First-principles data

crystal, space group, theory, frequency of the lowest Γ-point optical mode (negative values denote imaginary frequencies) [1/cm]
tetragonal Co2Cu intermetallic, "I4/mcm, tetragonal", EAM (force field), -70.52